Simulation summary

[HSEsol] RuNbO4 (Cmmm), +1.6% uniaxial strain parallel to [100]: theoretical band gap = 0.00 eV
[GW (G₀W₀@PBE)] ordered WSe1.5S0.5 (Cm), (001) plane strained biaxially by +0.8%: theoretical band gap = 1.37 eV